Within r2SCAN+rVV10, tantalum rhenium oxide (TaReO6) (space group P21/m) is found to have a ΔE_f of -2.25 eV/atom.